Formula; System; Theory; Remark; Bader charge of Hf (ground state) [e]; Bader charge of Hf (with the core hole, counting its charge) [e]
aminated m-HfO2(001) (3.8 μ-NH2 nm⁻², 3.8 μ-OH nm⁻²); "surface Hf atom (bonded to 6 O; 1.7 Å below the adsorbate-free surface's top heavy atom) beside reacted O3 (split into HO2 (with H from the slab, on Hf) and H2NO (with NH2 from the slab, with no bond to the surface)), adsorption density 0.95 nm⁻²"; r2SCAN on r2SCAN+rVV10 geometries; "the surface is metastable, as it has a lower form; other products may be lower"; 2.62; 2.77